First-principles data

Compound; Symmetry; Theory; Result
Sr2NiRhO6; Fm-3m; r2SCAN+U; "nearest neighbours (Rh–O) 1.92 Å; nearest neighbours (Ni–O) 2.00 Å; nearest neighbours (Sr–O) 2.77 Å"
Co5SbO8; C2/c; r2SCAN+U; bulk modulus 165 GPa
orthorhombic Y₂Ni₂Sn; Cmmm, no. 65; DFT (r2SCAN); "elastic constant (C11) 111 GPa; elastic constant (C12) 76.2 GPa; elastic constant (C13) 84.2 GPa; elastic constant (C22) 160 GPa; elastic constant (C23) 54.4 GPa; elastic constant (C33) 114 GPa"
hexagonal HoIr₃B₂; P6/mmm, no. 191; DFT (r2SCAN); bulk modulus 267 GPa
hexagonal Ce₃MnBi₅; P6₃/mcm, no. 193; r2SCAN+rVV10; "unscreened plasma energy of free electrons 3.01 eV; least unscreened plasma energy over polarisations 2.12 eV; lowest plasmon 14.49 eV; sunlight absorbed by an opaque piece 46 %; daylight through a 10 nm film 24 %; width of hyperbolic range 0.00 eV"
orthorhombic Ta₃V₂B₆; Cmmm, no. 65; DFT (r2SCAN); "nearest neighbours (B–B) 1.80 Å; nearest neighbours (V–B) 2.25 Å; nearest neighbours (Ta–B) 2.35 Å"
Dion–Jacobson layered perovskite CsBa₂Nb₃O₁₀; -; r2SCAN + SOC; "valence spin splitting 0.00 meV; valence spin splitting coefficient α 0.00 eV Å; conduction spin splitting 0.00 meV; conduction spin splitting coefficient α 0.00 eV Å"
Ag2PSe3; P212121; r2SCAN + SOC; "valence spin splitting 4 meV; conduction spin splitting 5 meV; conduction spin splitting coefficient α 0.17 eV Å"